Simulation summary

We ran r2SCAN meta-GGA on a two-dimensional crystal of In4TeSeS2 (-2% in-plane uniaxial strain perpendicular to the shortest lattice vector) and found that its directionally averaged hole effective mass (harmonic mean) is 0.293 mₑ, its ΔE vs. the undeformed cell is 2.307 meV atom⁻¹ and its σ_2D (uniaxial, tensile positive) is -1.036 N/m. When VCoSi (F-43m) is calculated with r2SCAN meta-GGA (remark: doubtful), the directionally averaged hole effective mass (harmonic mean) is 0.732 mₑ. When Zn2HfSnO6 (R3) ((11-20) plane strained biaxially by +0.8%) is calculated with DFT (PBEsol) (remark: doubtful), the directionally averaged hole effective mass (harmonic mean) is 4.667 mₑ. We ran PBE+D3(BJ) on RbAgI2 (P-3m1) and found that its directionally averaged hole effective mass (harmonic mean) is 0.838 mₑ. We ran DFT (PBE) on ScHf2TaO8 (I-4) (+1% biaxial strain in the (001) plane) (remark: doubtful) and found that its directionally averaged hole effective mass (harmonic mean) is 1.797 mₑ. When WMo3S4Se4 (Pm) (-3% biaxial strain in the (001) plane) is calculated with PBE+D3(BJ), the directionally averaged hole effective mass (harmonic mean) is 1.121 mₑ, the ΔE vs. the undeformed cell is 28.43 meV atom⁻¹ and the half-trace of the in-plane stress tensor (compression negative) is -8.415 GPa. We ran r2SCAN meta-GGA on BaSrTi2O6 (Pm) ((001) plane strained biaxially by +1.2%) (remark: doubtful) and found that its directionally averaged hole effective mass (harmonic mean) is 1.248 mₑ. When Ta2O5 (Cmmm) (biaxially strained by +2% in the (100) plane, cell otherwise fixed) is calculated with DFT (PBE) (remark: doubtful), the directionally averaged hole effective mass (harmonic mean) is 2.347 mₑ. We ran AM05 on CaBi2SnO6 (R-3) (-0.75% biaxial strain in the (0001) plane) (remark: doubtful) and found that its directionally averaged hole effective mass (harmonic mean) is 4.956 mₑ. We ran r2SCAN+rVV10 on Ba2BiNbO6 (Pmm2) (remark: doubtful) and found that its directionally averaged hole effective mass (harmonic mean) is 1.029 mₑ. When NaCrMn3O8 (P-1) is calculated with r2SCAN meta-GGA (remark: doubtful), the directionally averaged hole effective mass (harmonic mean) is 2.449 mₑ. When InAlO3 (R3) is calculated with PBE+D4 (remark: doubtful), the directionally averaged hole effective mass (harmonic mean) is 3.176 mₑ. When AgAlSeS (I212121) is calculated with DFT (PBEsol) (remark: doubtful), the directionally averaged hole effective mass (harmonic mean) is 0.539 mₑ. We ran GFN1-xTB (tight binding) on WMo3S6Se2 (Pm) (uniaxially strained by -1% along [010]) (remark: doubtful: it relaxed to a cell whose proportions differ from the given one's by over 8%) and found that its directionally averaged hole effective mass (harmonic mean) is 0.997 mₑ, its ΔE vs. the undeformed cell is 0.850 meV atom⁻¹ and its applied uniaxial stress (σ > 0 for tension) is -1.535 GPa. When LuH3O3 (P63) (+3% biaxial strain in the (11-20) plane) is calculated with DFT (PBEsol), the directionally averaged hole effective mass (harmonic mean) is 1.063 mₑ, the ΔE vs. the undeformed cell is 6.650 meV atom⁻¹ and the half-trace of the in-plane stress tensor (compression negative) is 4.776 GPa. We ran DFT (PBE) on Sc4AlGaN6 (C2) and found that its directionally averaged hole effective mass (harmonic mean) is 0.473 mₑ, its G_VRH is 127.4 GPa and its Young's modulus (Voigt–Reuss–Hill average) is 316.2 GPa. When Ge2As2Te5 (P-3m1) (+2.4% biaxial strain in the (0001) plane, other dimensions held) is calculated with rVV10 (remark: doubtful: the gap is so narrow that the bands may be inverted), the directionally averaged hole effective mass (harmonic mean) is 0.191 mₑ. When Ga3AlP4 (Amm2) (-2% biaxial strain in the (001) plane) is calculated with DFT (PBE), the directionally averaged hole effective mass (harmonic mean) is 0.236 mₑ, the ΔE vs. the undeformed cell is 7.272 meV atom⁻¹ and the half-trace of the in-plane stress tensor (compression negative) is -2.843 GPa. We ran PBE+D3 on β-Si3N4 (P63/m) and found that its directionally averaged hole effective mass (harmonic mean) is 0.989 mₑ. When Na2PtO3 (Fddd) (-1% biaxial strain in the (001) plane) is calculated with WC, the directionally averaged hole effective mass (harmonic mean) is 1.913 mₑ. We ran r2SCAN+D3(BJ) on Bi2O2ICl (Pmn21) (remark: doubtful) and found that its directionally averaged hole effective mass (harmonic mean) is 1.795 mₑ. When W3MoS5Se3 (Pm) (at 8 GPa) is calculated with GLLB-SC, the directionally averaged hole effective mass (harmonic mean) is 0.620 mₑ. When KYTi2O6 (Amm2) is calculated with LAK, the directionally averaged hole effective mass (harmonic mean) is 1.342 mₑ. When Zr3PtS8 (R-3m) ((11-20) plane strained biaxially by -1%) is calculated with DFT (PBE), the directionally averaged hole effective mass (harmonic mean) is 0.624 mₑ, the ΔE vs. the undeformed cell is 1.266 meV atom⁻¹ and the half-trace of the in-plane stress tensor (compression negative) is -0.824 GPa. When CsRbAgBiCl6 (F-43m) is calculated with r2SCAN meta-GGA, the directionally averaged hole effective mass (harmonic mean) is 0.429 mₑ. When BaSrHf2O6 (P4/mmm) (uniaxially strained by -1% along [001]) is calculated with DFT (PBE) (remark: doubtful), the directionally averaged hole effective mass (harmonic mean) is 1.260 mₑ. We ran WC on YAlO3 (R32) (remark: doubtful) and found that its directionally averaged hole effective mass (harmonic mean) is 1.690 mₑ. We ran DFT (PBE) on a two-dimensional crystal of In2Te3 (in the Sb2Te3 lattice) (remark: doubtful) and found that its directionally averaged hole effective mass (harmonic mean) is 0.255 mₑ. We ran revPBE+D3(BJ) on Mg2CdZnO4 (Pm) and found that its directionally averaged hole effective mass (harmonic mean) is 0.893 mₑ. When beta-Li3AsO4 ((001) plane strained biaxially by +1%) is calculated with DFT (PBE), the directionally averaged hole effective mass (harmonic mean) is 2.946 mₑ, the ΔE vs. the undeformed cell is 0.737 meV atom⁻¹ and the half-trace of the in-plane stress tensor (compression negative) is 1.365 GPa. We ran DFT (PBE) on LiBaB3S6 (Cc) ((001) plane strained biaxially by +1%) (remark: doubtful) and found that its directionally averaged hole effective mass (harmonic mean) is 1.791 mₑ. When ZnLaScO4 (I4mm) is calculated with DFT (PBEsol), the directionally averaged hole effective mass (harmonic mean) is 0.697 mₑ.